{"formula": "Mo2NbPt", "sg": "Ama2, #40", "xc": "MACE-MPA-0 (machine-learned potential)", "formation energy from the elements [eV per atom]": -0.25}
{"formula": "F6PdSr", "sg": "R-3, #148", "case": "neutral strontium interstitial (Sr_{i}), 32-atom supercell", "xc": "r²SCAN+rVV10", "total spin moment ms of the cell [μ_B]": 2, "largest atomic spin magnetic moment [μ_B]": 1.447}
{"formula": "F6RuTl", "sg": "R-3, #148", "case": "substitutional palladium on the ruthenium site (PdRu), 1 out of 4", "xc": "LDA", "total spin moment ms of the cell [μ_B]": 8, "largest atomic spin magnetic moment [μ_B]": 1.829}
{"formula": "Y3ScIn4", "sg": "P4/mmm", "case": "(110) surface, 7.7 Å film", "xc": "HSE06", "electron work function [eV]": 3.79}
{"formula": "CaNaP", "sg": "F-43m, #216", "xc": "PET-OMat-S (machine-learned potential)", "average volume per atom [Å³/atom]": 26.0}
{"formula": "Pt5RuTi2", "sg": "Pbam, #55", "case": "neutral platinum-site vacancy (VPt) (site 3 of 3), 32-atom supercell", "xc": "HSE06", "DOS near EF (about ±0.4 eV) [states/eV per atom]": 0.402}
{"formula": "AgAlO2", "sg": "P63/mmc", "case": "P substituting for O, 1 in 16", "xc": "vdW-DF-cx", "remark": "doubtful: it includes the strain energy of another functional's geometry", "substitution energy [eV]": 6.60}
{"formula": "CSi7", "sg": "P-4m2, #115", "xc": "optB88-vdW", "DOS near EF (about ±0.4 eV) [states/eV per atom]": 0.051}
{"formula": "SeSnTe", "sg": "P21/m, #11", "xc": "HSE06", "DOS near EF (about ±0.4 eV) [states/eV per atom]": 0.175}
{"formula": "CrF6K2Na", "sg": "Fm-3m, #225", "xc": "PBEsol", "calculated band gap [eV]": 2.27}
{"formula": "Na5Cl4Br", "sg": "C2/m", "case": "(110) surface, 7.6 Å film", "xc": "LDA", "IP [eV]": 6.59}
{"formula": "Sc2PtRh7In6", "sg": "Pm", "xc": "PET-OMat-S (machine-learned potential)", "transverse wave speed cT in a polycrystalline solid [km s⁻¹]": 2.268, "ΘD (elastic) [K]": 294.6}
{"formula": "PdZn11Zr", "sg": "P-1, #2", "case": "neutral zinc-site vacancy (VZn) (next to 10 Zn), 26-atom supercell", "xc": "r2SCAN", "average nearest-neighbor outward relaxation at the defect site [Å]": -0.097, "largest displacement of a host atom [Å]": 0.179}
{"formula": "AuCuIn2Te4", "sg": "I-4", "case": "Pt substituting for Au, 1 in 5", "xc": "r2SCAN", "lattice parameter a [Å]": 6.316, "lattice parameter c [Å]": 12.65, "average of the 4 shortest interatomic distances from the doping site [Å]": 2.616, "relative variation of the volume per atom [%]": -0.684}
{"formula": "CdLu", "case": "(110) slab, about 13 Å thick, with palladium in place of the outermost cadmium", "xc": "HISS+SOC", "DOS near EF (about ±0.2 eV) [states/eV per atom]": 0.465}
{"formula": "Nb8Rh", "sg": "I4/mmm", "case": "(110) surface, 13.7 Å film", "xc": "LDA", "DOS near EF (about ±0.2 eV) [states/eV per atom]": 0.943}